Compound & Space group & Case & Functional & Remark & Result \\
\hline
TaNbV$_2$O$_{10}$ & P1 & neutral missing oxygen atom (site 8 of 10), 28-atom simulation cell & optB88-vdW & - & theoretical gap between filled and empty levels 0.167 eV \\
CrIr$_2$Pd & R$\bar{3}$m & (11$\bar{2}$0) surface plane, 4.0 Å thick film & hybrid DFT (HSE06) & - & density of states within about 0.2 eV of the Fermi level 0.477 states/eV per atom \\
Tl$_2$ZnSiTe$_4$ & I$\bar{4}$2m & - & hybrid DFT (HSE06) & - & lattice constant a 8.567 Å; lattice constant c 6.844 Å; density 6.695 g/cm³; mean distance to the nearest neighbour 2.774 Å; shortest distance between two atoms 2.531 Å \\
Ca$_6$FeN$_5$ & P6$_3$/mcm & neutral antisite iron on the calcium sublattice, 24 atoms per supercell, pure elements as reference & MS0 & doubtful: it includes the strain energy of another functional's geometry & formation energy 1.74 eV \\
Br₆K₂U & Fm3̄m & - & hybrid DFT (HSE06) & - & largest spin moment on one atom 1.944 μB \\
Hf$_2$N$_2$O & P2$_1$/m & arsenic dopant on a nitrogen site (4-fold site), site fraction 1/16 & DFT (r2SCAN) & - & theoretical widest gap near the Fermi level 1.664 eV; theoretical gap between filled and empty levels 1.664 eV \\
Na2MgCl2Br2 & Cmmm & - & DFT (r2SCAN) & - & volume 25.4 Å³ per atom \\
Sc$_3$GeS$_2$ & Immm & - & hybrid DFT (HSE06) & - & theoretical band gap 0.00 eV \\